HfSi2C3 (P3m1) | r2SCAN meta-GGA | direction-averaged hole mass mh (harmonic mean) 0.511 m_e